near-interfacial V_O in an amorphous HfO2/In3GaZn2O8 bilayer, both layers amorphous, site with 2 Ga and 2 In neighbors in amorphous In3GaZn2O8, 2.9 Å away from interface 1 | DFT-HSE06 (remark: one site in one model; shallow levels aren't counted; includes a wider rearrangement of the stack; a lower structure may be missing) | stable charge across the gap of amorphous In3GaZn2O8: 2 e